Simulation summary

r²SCAN gives trigonal Hf6PdSn in P3, no. 143 a formation enthalpy of -0.28 eV atom⁻¹.
r²SCAN predicts that trigonal V3FeAl2C2 in P3m1, no. 156 (-2% biaxial strain parallel to (0001)) has a density of states within about 0.2 eV of the Fermi energy of 0.423 states/eV per atom, a degree of spin polarisation around EF of -26.07 %, a largest local magnetic moment (spin contribution) of 1.838 μB, an E_strain of 10.98 meV per atom and an average in-plane stress (tensile positive) of -7.830 GPa.
PET-MAD-S 1.6 (machine-learned potential) gives D022 NbAl3 in I4/mmm an average volume per atom of 15.8 Å³/atom.
PBEsol gives rhombohedral NaSc2SbO6 in R3, no. 146 a bulk elastic modulus of 130 GPa.